DFT results

crystal	symmetry	method	remark	highest optical phonon frequency at Γ [cm^-1]
Ni<sub>4</sub>TiMg	F-43m	EAM (force field)	without LO-TO splitting	348
MnNi7	I4/mmm	MEAM (force field)	without LO-TO splitting	316
Sn<sub>2</sub>ZrBaO<sub>7</sub>	C2	SevenNet-0 (machine-learned potential)	without LO-TO splitting	736
Al<sub>2</sub>TeO<sub>6</sub>	P-31m	PET-OMat-S+D3(BJ) (machine-learned potential)	without LO-TO splitting	739